Formula & Symmetry & System & Theory & Remark & Result \\
\hline
monoclinic HfZr4N4 & C2/m & - & r2SCAN & - & total magnetic moment per atom 0.00 μ_B/atom \\
rhombohedral TbBiSe3 & R3m & - & HSE06 & 4f levels left out & theoretical Eg (direct) 1.63 eV \\
orthorhombic BiAlTe & Pnma & - & HSE06 & - & theoretical E_gap 1.50 eV \\
monoclinic Hf5TiC5 & C2/m & interstitial helium (He_i) & r2SCAN & - & binding energy of a single interstitial He atom -2.97 eV; ΔV on adding one He atom 3.6 Å^3; change in the cell's net magnetic moment due to a single helium interstitial 0.00 Bohr magnetons \\
orthorhombic ordered Mg0.2Zn0.8O & Cmc21 & (0 1 0) surface & r2SCAN & - & surface energy σ 1.18 J/m2 \\
tetragonal CoIr & I41/amd & (1 0 1) surface & r2SCAN & - & WF 4.50 eV \\
rhombohedral CeIr3 & R-3m & (0001) surface & r2SCAN & on (0001), with the saddle 0.21 eV below the gas & r2SCAN activation energy for H2 dissociation from the gas phase 0 eV \\
forsterite (dimagnesium silicate) & - & - & r2SCAN & - & O vacancy formation energy E_vac at the surface 5.91 eV \\
tetragonal Sr2CuAl7 & P-4m2 & interstitial boron (B_i) & r2SCAN & - & ΔV on adding one B atom 9.3 Å^3; change in the cell's net magnetic moment due to a single boron interstitial 0.00 Bohr magnetons \\
trigonal nickel(II) hexachlorostannate(IV) & P-31c & - & r2SCAN+rVV10 & - & average volume per atom 23.8 Å3/atom \\
orthorhombic Hf2Ir & Pnma & (2 0 1) surface & r2SCAN & - & surface energy σ 2.18 J/m2 \\
monoclinic C6H4SBr2 & P21/c & - & r2SCAN+rVV10 & - & theoretical E_gap 3.16 eV \\